First-principles data

Formula, Space group, Theory, Result
AgAu5In2, Pbam, DFT (r2SCAN), nearest-neighbour Ag–Au distance 2.90 Å; nearest-neighbour Au–In distance 2.90 Å; nearest-neighbour Au–Au distance 2.92 Å
Rb2MgSnSe4, I-42m, r2SCAN+rVV10, nearest-neighbour Sn–Se distance 2.55 Å; nearest-neighbour Mg–Se distance 2.62 Å; nearest-neighbour Rb–Rb distance 3.44 Å
La3Rh6Bi5, Pmmn, DFT (r2SCAN), nearest-neighbour Rh–Bi distance 2.66 Å; nearest-neighbour Rh–Rh distance 2.78 Å; nearest-neighbour La–Rh distance 3.07 Å; nearest-neighbour La–Bi distance 3.30 Å
Li3Sc2VO6, P-1, r2SCAN+U, nearest-neighbour V–O distance 2.01 Å; nearest-neighbour Li–O distance 2.05 Å; nearest-neighbour Sc–O distance 2.09 Å